First-principles data

magnesium metavanadate (MgV₂O₆) (C2/m, No. 12), -2.4% uniaxial strain parallel to [100] | GGA-PBEsol | static refractive index n(0) averaged over directions 2.045
ordered BaSe₀.₅Te₀.₅ (R3̄m, No. 166) | r²SCAN | static refractive index n(0) averaged over directions 2.254
aluminum orthoarsenate (AlAsO₄) (Cmmm, No. 65) | GGA-PBEsol | static refractive index n(0) averaged over directions 2.026; vs measured: AlAsO4 (trigonal, P3121): refractive index 1.596 (at 589.6 nm)
Sr₂SeF₂ (I4/mmm, No. 139) | GGA-PBEsol | static refractive index n(0) averaged over directions 2.026 | ne − no -0.216
CsKLi₂Te₂ (P4mm, No. 99) | GGA-PBEsol | static refractive index n(0) averaged over directions 2.167 | ne − no -0.094
Mg₂CdZnO₄ (P4̄m2, No. 115) | GGA-PBEsol | static refractive index n(0) averaged over directions 2.047